{"compound": "C2INO", "space_group": "P-1, #2", "system": "at p = 8 GPa", "method": "rVV10", "atomic volume [A^3/atom]": 15}